{"formula": "ligand dissociation step (cyclo[CCHCHCHCHCH])Ru(CHD)(ad) → cyclo[CCHCHCHCHCH](ad) + Ru(CHD)(ad) on the (10-15) facet of Ru", "case": "chd: 1,3-cyclohexadiene", "xc": "r2SCAN+rVV10//rev-vdW-DF2", "remark": "the same calculation in rev-vdW-DF2 missed its lab check", "activation barrier from the adsorbed reactant [eV]": 1.57}
{"formula": "*CH2N → *HCN + *H on CoSi2(111) (Si-terminated)", "xc": "r2SCAN+rVV10//rev-vdW-DF2", "remark": "the same calculation in rev-vdW-DF2 missed its lab check", "activation barrier from the adsorbed reactant [eV]": 1.08}
{"formula": "(CH3)3CNH* dissociation to (CH3)3CN* and H* on Mo/Si-terminated t-MoSi2(110)", "xc": "r2SCAN+rVV10//rev-vdW-DF2", "remark": "the same calculation in rev-vdW-DF2 missed its lab check", "activation barrier from the adsorbed reactant [eV]": 0.69}
{"formula": "scission of surface-bound IrH(PF3)3 into surface-bound IrH(PF3)2 and PF3 on the Al/Ir termination of IrAl(110)", "xc": "RPBE//rev-vdW-DF2", "remark": "the barrier may be too low, as DFT didn't follow the whole path", "activation barrier from the adsorbed reactant [eV]": 0.50}
{"formula": "O–Si bond scission of SiO* to O* + Si* over the Al termination of RuAl(100)", "xc": "optB88-vdW//rev-vdW-DF2", "remark": "the same calculation in rev-vdW-DF2 missed its lab check", "activation barrier from the adsorbed reactant [eV]": 0.91, "energy of the transition state relative to the gas-phase reactant [eV]": -1.61}
{"formula": "the reaction CH2CHCH* → CH2CHC* + H* on Rh(111)", "xc": "r2SCAN+rVV10//rev-vdW-DF2", "remark": "the same calculation in rev-vdW-DF2 missed its lab check; the slab's lower magnetic state isn't used", "activation barrier from the adsorbed reactant [eV]": 0.30}
{"formula": "reaction Mo(CH2CHCH2)Cp(CO)2* → Mo(CH2CHCH2)(CO)2* + (Cp)* on Mo(110) precovered with 4.6 NH per nm²", "case": "supercell area of 1.75 nm²", "xc": "r2SCAN+rVV10//rev-vdW-DF2", "remark": "the same calculation in rev-vdW-DF2 missed its lab check on clean surfaces' barriers; a lower path may have been missed; only an estimate, as no saddle converged; DFT didn't follow the whole path", "activation barrier from the adsorbed reactant [eV]": 2.30, "energy of the transition state relative to the gas-phase reactant [eV]": -2.96}
{"formula": "Al(C2H5)3I* dissociation to Al(C2H5)2I* + C2H5* on Al3Ti(110)-Al", "xc": "r2SCAN+rVV10//rev-vdW-DF2", "remark": "the same calculation in rev-vdW-DF2 missed its lab check; the saddle is mainly another motion than the bond's breaking", "activation barrier from the adsorbed reactant [eV]": 0.46}
{"formula": "the reaction CH2NH* → CH2N* + H* on Ir(111)", "xc": "RPBE//rev-vdW-DF2", "activation barrier from the adsorbed reactant [eV]": 1.31, "energy of the transition state relative to the gas-phase reactant [eV]": 0.31}
{"formula": "decomposition of adsorbed CH3C to adsorbed CH3 and adsorbed atomic carbon on Al/Ni-terminated NiAl(110)", "xc": "optB88-vdW//rev-vdW-DF2", "remark": "the same calculation in rev-vdW-DF2 missed its lab check", "activation barrier from the adsorbed reactant [eV]": 1.45}
{"formula": "reaction PF* → F* + P* on Mo/N-terminated β-Mo2N(001)", "xc": "r2SCAN+rVV10//rev-vdW-DF2", "remark": "the same calculation in rev-vdW-DF2 missed its lab check; the saddle is mainly another motion than the bond's breaking", "activation barrier from the adsorbed reactant [eV]": 0.40}
{"formula": "reaction cyclo[C(CH3)CH2CH2CHCH]* → MeCpH* + H* on Pt(111)", "case": "MeCpH: 1-methylcyclopentadiene", "xc": "RPBE//rev-vdW-DF2", "activation barrier from the adsorbed reactant [eV]": 0.86}
{"formula": "reaction C6H6* → cyclo[CCHCHCHCHCH]* + H* on Si-terminated C54-TiSi2(111)", "xc": "rev-vdW-DF2", "remark": "this method missed its lab check", "activation barrier from the adsorbed reactant [eV]": 1.08, "energy of the transition state relative to the gas-phase reactant [eV]": 0.61}
{"formula": "the reaction CO* → C* + O* on Si-terminated IrSi(011) (axes b < a < c)", "xc": "r2SCAN+rVV10//rev-vdW-DF2", "remark": "the same calculation in rev-vdW-DF2 missed its lab check", "activation barrier from the adsorbed reactant [eV]": 2.65, "energy of the transition state relative to the gas-phase reactant [eV]": 1.03}
{"formula": "SiCH3(ads) → CH3(ads) + Si(ads) on CoSi(100) (Co/Si termination)", "xc": "rev-vdW-DF2", "remark": "this method missed its lab check", "activation barrier from the adsorbed reactant [eV]": 0.90}
{"formula": "scission of surface-bound (CH3)3CNH into surface-bound CH3C(CH3)NH and CH3 on the N/Ti termination of TiN(100)", "xc": "rev-vdW-DF2", "remark": "this method missed its lab check", "activation barrier from the adsorbed reactant [eV]": 1.54}
{"formula": "the reaction cyclo[CH(CH2CH3)CH2CH2CH2CH2]* → cyclo[C(CH2CH3)CH2CH2CH2CH2]* + H* on Si-terminated NiSi2(111)", "xc": "RPBE//rev-vdW-DF2", "remark": "the reactant is unbound in this method, so this means little", "activation barrier from the adsorbed reactant [eV]": 1.93}
{"formula": "step Co(CH3CH(CH3)NCHCHNC(CH3)CH3)* → Co* + CH3CH(CH3)NCHCHNC(CH3)CH3* on the Al/Co-terminated CoAl(110) surface", "xc": "r2SCAN+rVV10//rev-vdW-DF2", "remark": "the same calculation in rev-vdW-DF2 missed its lab check; the energy of spin polarization is rev-vdW-DF2's; the saddle has no imaginary mode on a rigid slab; the program warned about an electronic state; may be too high, as its change with spin is borrowed; the slab's lower magnetic state isn't used", "activation barrier from the adsorbed reactant [eV]": 1.28}
{"formula": "SiHI* → SiI* + H* step on ruthenium/silicon-terminated CsCl-type RuSi(110)", "xc": "optB88-vdW//rev-vdW-DF2", "remark": "the same calculation in rev-vdW-DF2 missed its lab check", "activation barrier from the adsorbed reactant [eV]": 0.42}
{"formula": "elementary step CH3NH2* → CH3NH* + H* on the Si-terminated (210) surface of HfSi (cell with b < c < a)", "xc": "rev-vdW-DF2", "remark": "this method missed its lab check", "activation barrier from the adsorbed reactant [eV]": 1.12, "energy of the transition state relative to the gas-phase reactant [eV]": -0.37}
{"formula": "surface reaction SiHCl* → SiH* + Cl* on the Si-terminated PtSi(011) surface (axes b < a < c)", "xc": "RPBE//rev-vdW-DF2", "activation barrier from the adsorbed reactant [eV]": 0.47}
{"formula": "Ta(HF)NF* → TaNF* + HF* on the N-terminated ε-TaN(10-11) surface", "xc": "r2SCAN+rVV10//rev-vdW-DF2", "remark": "the same calculation in rev-vdW-DF2 missed its lab check; freeing the products takes more than this barrier; a reactant or product has no intact minimum", "activation barrier from the adsorbed reactant [eV]": 0.42}
{"formula": "the reaction SiHN(C(CH3)(NCH(CH3)2))(CH(CH3)2)* → iPr-amd* + SiH* on Ni/Si-terminated NiSi(010) (axes b < a < c)", "case": "iPr-amd: N,N'-diisopropylacetamidinate", "xc": "RPBE//rev-vdW-DF2", "activation barrier from the adsorbed reactant [eV]": 0.09}
{"formula": "CHCHCHC(a) → CHCHC(a) + CH(a), θ-CuAl2(001), Al termination", "xc": "rev-vdW-DF2", "remark": "this method missed its lab check", "activation barrier from the adsorbed reactant [eV]": 1.20}